First-principles data

* La5 Sb8 Sc3 (space group R-3m): PET-OMAD-S+D3(BJ) (machine-learned potential) average volume per atom 28.9 Å³/atom